Calculated properties

We ran r²SCAN on Rb2Na2Pb4Sb3As (space group Cm) and found that its longitudinal speed of sound in a polycrystal is 2.541 km/s, its transverse speed of sound in a polycrystal is 1.426 km/s and its elastic Debye temperature is 143.6 K.